formula	symmetry	case	functional	remark	result	lab value
CrW2O9	Cmmm, no. 65	-	DFT (PBEsol)	-	electronic DOS in a window of about ±0.4 eV centered on the Fermi energy 0.229 states/eV per atom	-
Fe4SeTe3	P4mm	-	PBE+D3(BJ)	-	ΔHf -0.11 eV/atom	-
NbW3	Pm-3m, no. 221	-	DFT (PBE)	-	electronic DOS in a window of about ±0.2 eV centered on the Fermi energy 1.449 states/eV per atom; mean carrier speed at the Fermi energy 3.279 10⁵ m/s; polarization-averaged intraband plasma energy 7.450 eV; orientation-averaged ρλ product 4.806 10⁻¹⁶ Ω m²	-
CdZn3S4	P3m1	+4.5% shear strain between [0001] and [11-20]	DFT (PBE)	-	directional harmonic mean hole mass ⟨1/mh*⟩⁻¹ 0.568 mₑ; elastic strain energy 3.124 meV per atom; shear stress component 1.035 GPa	-
VSi3C4	P3m1	-	PET-OMAD-S (machine-learned potential)	-	lowest ω_opt(Γ) (< 0 if imaginary) 76.39 cm⁻¹	-
Nb2S3Se	P3m1	-	DFT-LDA	-	electronic DOS in a window of about ±0.2 eV centered on the Fermi energy 0.865 states/eV per atom	-
Na2K2OI2	I4/mmm, no. 139	(001) plane strained biaxially by +3.6%	r²SCAN+D3(BJ)	-	calculated lowest direct bandgap 1.964 eV	-
CdZnSn2O6	R3	-0.75% biaxial strain in the (10-10) plane	DFT (PBEsol)	-	c-axis length 14.30 Å; density 7.016 g/cm^3; mean nearest-neighbour distance 2.059 Å; minimum first-shell coordination distance d_min of Cd 2.189 Å; maximum first-shell Cd–neighbour separation r_max 2.485 Å; out-of-plane strain normal to (10-10) 0.704 %	-
Ge2S2TeSe	-	2D sheet, biaxial in-plane strain ε = +1.6%	DFT (r2SCAN)	-	electronic DOS in a window of about ±0.2 eV centered on the Fermi energy 0.276 states/eV per atom	-
rock-salt ScP	Fm-3m	-	rSCAN	-	calculated band-gap energy 0.00 eV	band gap 1.1 eV
Al2Ge4O11	P-1, no. 2	-	DFT-LDA	-	me* 0.43 mₑ	-
willemite-II trisilicon tetranitride	-	under an applied pressure of 12 GPa	WC	-	lowest ω_opt(Γ) (< 0 if imaginary) 267.3 cm⁻¹	-
CaC2-type barium dioxide	-	-	optB88-vdW	-	me* 0.57 mₑ	-
PtSSe	-	sheet	WC	doubtful	conduction band minimum below the vacuum level 4.63 eV	-
MoAl3	I4/mmm	-	DFT (PBE)	-	electronic DOS in a window of about ±0.2 eV centered on the Fermi energy 0.761 states/eV per atom; mean carrier speed at the Fermi energy 3.121 10⁵ m/s	-
AlScY2O6	P-6m2, no. 187	-	GW (G0W0@PBE)	-	calculated band-gap energy 5.47 eV	-
Sn2Ge2TeO	P4mm, no. 99	-	DFT (PBE)	-	electronic DOS in a window of about ±0.2 eV centered on the Fermi energy 0.558 states/eV per atom	-
Al2Cu3Ru3	R-3m, no. 166	-	PET-OMat-S (machine-learned potential)	-	isotropic shear modulus μ (Hill approximation) 43.92 GPa; modulus of elasticity (Hill average) 122.0 GPa; second-order elastic constant C11 289.3 GPa; second-order elastic constant C12 120.9 GPa; second-order elastic constant C13 123.8 GPa; second-order elastic constant C33 337.2 GPa	-
TaTiGe2	Pmm2, no. 25	(100) plane strained biaxially by -2%	DFT (PBEsol)	-	electronic DOS in a window of about ±0.2 eV centered on the Fermi energy 0.490 states/eV per atom; mean carrier speed at the Fermi energy 5.305 10⁵ m/s; average of the two in-plane principal stresses (tension taken as positive) -3.242 GPa	-
Ni3Pd3GeSi2	P-6, no. 174	-	DFT (PBEsol)	doubtful: it includes the strain energy of another functional's geometry	ΔHf -0.61 eV/atom	-
Sr2ScNbO6	I4/m	+3% uniaxial strain along [100], other dimensions held	DFT (r2SCAN)	doubtful	directional harmonic mean hole mass ⟨1/mh*⟩⁻¹ 1.975 mₑ	-
NbMo2N3	P-6, no. 174	uniaxial [0001] strain of +1.5%	DFT (PBEsol)	-	volume per atom 10.9 Å³/atom	-
titanium(IV) sulfide	-	2D sheet	DFT (PBEsol)	doubtful	vacuum work function 5.76 eV	-
Al10MoW	P312, no. 149	(10-10) plane strained biaxially by -1%	DFT (r2SCAN)	-	electronic DOS in a window of about ±0.4 eV centered on the Fermi energy 0.179 states/eV per atom	-
strontium aluminum niobate	P4/mmm, no. 123	-	DFT (PBEsol)	-	lowest ω_opt(Γ) (< 0 if imaginary) -45.92 cm⁻¹	-
SnSi3O8	C2/m	at 3 GPa	WC	-	directional harmonic mean hole mass ⟨1/mh*⟩⁻¹ 1.336 mₑ	-
TiHfSr2O6	Amm2, no. 38	-	MACE-MPA-0+D3(BJ) (machine-learned potential)	-	bulk modulus K 147 GPa	-
AlNbTiC	P-3m1, no. 164	uniaxial [1-100] strain of +2.4%	PET-OMat-S (machine-learned potential)	-	volume per atom 14.6 Å³/atom	-
SnAl2SrO6	R32, no. 155	-	HSE06@PBE	-	calculated band-gap energy 2.19 eV	-
SiGe	Imm2, no. 44	-	DFT-LDA	-	transverse elastic wave velocity in the polycrystal 3.910 km s⁻¹; θD^el 469.1 K	-
Sc2GaAlO6	Cm	-	DFT (PBEsol)	-	volume per atom 11.5 Å³/atom	-
NbTaK2O6	Amm2, no. 38	-	GW (G0W0@PBEsol)	-	calculated lowest direct bandgap 3.246 eV	-